Formula & Symmetry & Case & Method & Result \\
\hline
NiCu₂ & - & (111) thin film, about 13 Å thick, with platinum in place of the outermost copper & RPBE & magnetic moment 0.20 μ_B/atom \\
Ta₃Nb₂C₅ & C2/m & neutral Ta_{Nb}, supercell size: 30 atoms & DFT-PBEsol & average outward movement of the atoms coordinating the defect site -0.012 Å; maximum atomic displacement in the host lattice 0.014 Å \\